First-principles data

compound; space group; system; method; remark; result
rhombohedral intermetallic Ba₂PtNi₃; #166; -; PBEsol+DMFT; -; "largest lasting moment of a d shell in the paramagnet 0.086 μB; largest instantaneous moment of a d shell 0.928 μB; mass enhancement of the quasiparticles 1.405"
CrPt3S8; C2/m; -; PBEsol+DMFT; -; "largest lasting moment of a d shell in the paramagnet 3.018 μB; largest instantaneous moment of a d shell 3.264 μB"
Co4ZnGa3; P4/mmm; -; PBEsol+DMFT; -; "largest lasting moment of a d shell in the paramagnet 0.151 μB; largest instantaneous moment of a d shell 1.362 μB; mass enhancement of the quasiparticles 1.485"
orthorhombic AsCo₂InP; #42; -; PBEsol+DMFT; -; "largest lasting moment of a d shell in the paramagnet 0.164 μB; largest instantaneous moment of a d shell 1.386 μB; mass enhancement of the quasiparticles 1.289"
orthorhombic scandium vanadium phosphide Sc₄VP₅; #71; -; PBEsol+DMFT; -; "largest lasting moment of a d shell in the paramagnet 1.697 μB; largest instantaneous moment of a d shell 2.348 μB; mass enhancement of the quasiparticles 2.637"
orthorhombic intermetallic MnCr₆Ga₆; #71; -; PBEsol+DMFT; -; "largest lasting moment of a d shell in the paramagnet 3.550 μB; largest instantaneous moment of a d shell 3.704 μB"
trigonal C₂Mo₃N₃Ta₂; #156; -; PBEsol+DMFT; -; "largest lasting moment of a d shell in the paramagnet 0.056 μB; largest instantaneous moment of a d shell 1.706 μB; mass enhancement of the quasiparticles 1.071"
hexagonal tantalum iron phosphide Ta₆FeP₂; #189; [11̄00]–[112̄0] shear strain: +3.38%; PBEsol+DMFT; -; "largest lasting moment of a d shell in the paramagnet 0.192 μB; largest instantaneous moment of a d shell 1.732 μB; mass enhancement of the quasiparticles 1.062"
orthorhombic intermetallic HfFe₃PtNi; #25; pressurized to 2.5 GPa; PBEsol+DMFT; -; "largest lasting moment of a d shell in the paramagnet 2.151 μB; largest instantaneous moment of a d shell 2.543 μB"
tetragonal intermetallic TaNbMn₂Ni₄; #123; uniaxial [001] strain of -1%; PBEsol+DMFT; -; "largest lasting moment of a d shell in the paramagnet 2.184 μB; largest instantaneous moment of a d shell 2.785 μB"
hexagonal intermetallic VPd₃; #194; -; PBEsol+DMFT; -; "largest lasting moment of a d shell in the paramagnet 1.416 μB; largest instantaneous moment of a d shell 2.325 μB; mass enhancement of the quasiparticles 2.211"
rhombohedral nickel titanium oxide NiTiO₃; #155; R32 chemical order, 88% hetero-pairs; PBEsol+DMFT; not the ground state; "largest lasting moment of a d shell in the paramagnet 1.851 μB; largest instantaneous moment of a d shell 1.896 μB"
tetragonal GeO₄Ti; #82; -; PBEsol+DMFT; -; "largest lasting moment of a d shell in the paramagnet 0.039 μB; largest instantaneous moment of a d shell 1.207 μB"
orthorhombic intermetallic Mn₂CoPt₂Pd₃; #38; -; PBEsol+DMFT; -; "largest lasting moment of a d shell in the paramagnet 3.883 μB; largest instantaneous moment of a d shell 3.993 μB"
monoclinic ruthenium indium oxide RuInO₄; #14; -; PBEsol+DMFT; -; "largest lasting moment of a d shell in the paramagnet 2.288 μB; largest instantaneous moment of a d shell 2.628 μB"
monoclinic scandium bismuth ruthenium oxide ScBi₃Ru₂O₉; #12; -; PBEsol+DMFT; -; "largest lasting moment of a d shell in the paramagnet 0.684 μB; largest instantaneous moment of a d shell 1.411 μB; mass enhancement of the quasiparticles 2.254"
InNi5; P-62m; -; PBEsol+DMFT; -; "largest lasting moment of a d shell in the paramagnet 0.239 μB; largest instantaneous moment of a d shell 1.020 μB; mass enhancement of the quasiparticles 2.041"
tetragonal strontium cobalt platinum silicide Sr₂CoPt₃Si₄; #115; -; PBEsol+DMFT; -; "largest lasting moment of a d shell in the paramagnet 0.576 μB; largest instantaneous moment of a d shell 1.477 μB; mass enhancement of the quasiparticles 1.449"
VAu4; C2/m; +3% biaxial strain in the (100) plane; PBEsol+DMFT; -; "largest lasting moment of a d shell in the paramagnet 2.937 μB; largest instantaneous moment of a d shell 3.207 μB"
RuTi2O6; P312; +1.5% biaxial strain in the (0001) plane; PBEsol+DMFT; -; "largest lasting moment of a d shell in the paramagnet 1.616 μB; largest instantaneous moment of a d shell 2.032 μB"
ScAgNiGa; F-43m; -; PBEsol+DMFT; -; "largest lasting moment of a d shell in the paramagnet 0.099 μB; largest instantaneous moment of a d shell 0.997 μB; mass enhancement of the quasiparticles 1.199"
rhombohedral intermetallic Sc₄Pt₂PdNi; #166; -; PBEsol+DMFT; -; "largest lasting moment of a d shell in the paramagnet 0.095 μB; largest instantaneous moment of a d shell 1.004 μB; mass enhancement of the quasiparticles 1.080"
B2 MnPd; -; -3% (111) biaxial strain, out-of-plane dimension fixed; PBEsol+DMFT; not the ground state; "largest lasting moment of a d shell in the paramagnet 3.853 μB; largest instantaneous moment of a d shell 3.945 μB"
cubic cobalt indium germanide Co₂InGe; #225; -; PBEsol+DMFT; -; "largest lasting moment of a d shell in the paramagnet 0.424 μB; largest instantaneous moment of a d shell 1.398 μB; mass enhancement of the quasiparticles 1.818"
tetragonal intermetallic MnAl₃; #136; +1.6% equibiaxial strain in (001); PBEsol+DMFT; -; "largest lasting moment of a d shell in the paramagnet 0.824 μB; largest instantaneous moment of a d shell 2.017 μB; mass enhancement of the quasiparticles 1.909"
rhombohedral intermetallic CoNi₃Cu₄; #160; -; PBEsol+DMFT; -; "largest lasting moment of a d shell in the paramagnet 1.015 μB; largest instantaneous moment of a d shell 1.646 μB; mass enhancement of the quasiparticles 2.413"
CoPtGeSi; Pmc21; -; PBEsol+DMFT; -; "largest lasting moment of a d shell in the paramagnet 0.068 μB; largest instantaneous moment of a d shell 1.337 μB; mass enhancement of the quasiparticles 1.185"
beta-NbPt₃; -; -1.2% equibiaxial strain in (010); PBEsol+DMFT; -; "largest lasting moment of a d shell in the paramagnet 0.084 μB; largest instantaneous moment of a d shell 1.709 μB; mass enhancement of the quasiparticles 1.050"
tetragonal barium calcium ruthenium sulfide Ba₂CaRuS₆; #87; -; PBEsol+DMFT; -; "largest lasting moment of a d shell in the paramagnet 0.070 μB; largest instantaneous moment of a d shell 1.223 μB"
trigonal intermetallic Al₃NiPt; #156; -; PBEsol+DMFT; -; "largest lasting moment of a d shell in the paramagnet 0.019 μB; largest instantaneous moment of a d shell 0.946 μB; mass enhancement of the quasiparticles 1.052"
tetragonal intermetallic Co₂PtAl₃; #123; -; PBEsol+DMFT; -; "largest lasting moment of a d shell in the paramagnet 0.126 μB; largest instantaneous moment of a d shell 1.317 μB; mass enhancement of the quasiparticles 1.265"
trigonal intermetallic Ta₆PdSn; #143; -; PBEsol+DMFT; -; "largest lasting moment of a d shell in the paramagnet 0.038 μB; largest instantaneous moment of a d shell 0.907 μB; mass enhancement of the quasiparticles 1.004"